We ran DFT-r2SCAN on Ru2Be3 (P4/mbm) and found that its plasma frequency is 1.36 eV, its √⟨v_F²⟩ is 3.27 ×10⁵ m/s, its ρλ is 118 ×10⁻¹⁶ Ω m², its lowest plasma frequency ωp is 1.09 eV, its maximum plasma frequency is 1.48 eV and its best-axis ρλ is 101 ×10⁻¹⁶ Ω m². When BaIr2Ga2B (P4/mmm) is calculated with DFT-r2SCAN, the intensity reflection coefficient at 450 nm is 41 %, the intensity reflection coefficient at 550 nm is 45 %, the intensity reflection coefficient at 633 nm is 46 % and the intensity reflection coefficient at 650 nm is 46 %. When ordered Ba0.5Sr0.5Pd2Sn (P-6m2) is calculated with DFT-r2SCAN, the EFG Vzz (Ba) is -15.5 ×10²¹ V/m², the Ba quadrupolar asymmetry parameter ηQ is 0.00, the magnitude of the Ba quadrupole coupling constant is 88.2 MHz, the frequency of the uppermost Ba NQR line is 44.1 MHz, the EFG Vzz (Sr) is -6.85 ×10²¹ V/m² and the Sr quadrupolar asymmetry parameter ηQ is 0.00. When the 121Sb Mössbauer spectrum of InAl4Sb5 (Imm2) is calculated with r2SCAN+rVV10, the mean IS (vs. InSb) is 1.26 mm/s. When ordered Ga0.5Al0.5PS4 (P222) is calculated with r2SCAN+rVV10, the C11 is 68.5 GPa, the C12 is -0.5 GPa, the C13 is 7.6 GPa, the C22 is 71.2 GPa, the C23 is 6.9 GPa and the C33 is 11.9 GPa. When Ti2IrPdCu2Ga2 (P-4m2) is calculated with DFT-r2SCAN, the electronic density of states N(EF) with SO coupling is 0.52 per eV per atom. When NaTlWF6 (P-31c) is calculated with r2SCAN+U shifted to the HSE06 gap, the calculated blueshift of the absorption onset from the bandgap is 1.77 eV, the direct optical absorption onset E_onset at 10 μm⁻¹ is 6.07 eV, the direct contribution to the absorption coefficient at 589 nm is 0.20 per μm and the maximum theoretical PV efficiency for a 0.5-micrometer-thick absorber (direct absorption only) is 1.5 %. When ordered Ba0.8Ca0.2Zn (P4/mmm) is calculated with DFT-r2SCAN, the bulk modulus is 24 GPa. We ran DFT-r2SCAN on Y3Mg3AuZn2 (P-62m) and found that its C11 is 98.6 GPa, its C12 is 37.0 GPa, its C13 is 56.4 GPa, its C33 is 79.3 GPa and its C44 is 52.8 GPa. When Y12ZrIn3 (P4/mmm) is calculated with DFT-r2SCAN, the formation enthalpy is -0.21 eV/atom. We ran r2SCAN+U on NaMnAs2O7 (C2) and found that its distance between the nearest arsenic and oxygen atoms is 1.65 angstrom, its distance between the nearest manganese and oxygen atoms is 1.90 angstrom and its distance between the nearest sodium and oxygen atoms is 2.26 angstrom. When C20H36Cl2CuN12O8 (P-1) is calculated with DFT-HSE06, the calculated direct band gap is 3.62 eV. When ThTl4Po4 (C2/m) is calculated with r2SCAN+rVV10, the average QTAIM atomic volume of Th is 25.7 Å^3, the average QTAIM atomic volume of Tl is 34.7 Å^3 and the average QTAIM atomic volume of Po is 44.3 Å^3. We ran DFT-r2SCAN on NbMnRh6 (P4/mmm) and found that its average QTAIM charge of Nb is 1.52 e, its average QTAIM charge of Mn is 0.91 e and its average QTAIM charge of Rh is -0.41 e. When Cu3PSe3S (Cm) is calculated with r2SCAN + spin-orbit coupling, the r2SCAN+SOC band gap is 0.41 eV. We ran DFT-r2SCAN on ZrRh6Zn5 (Cmmm) and found that its worst-axis ρ0λ is 16.8 ×10⁻¹⁶ Ω m².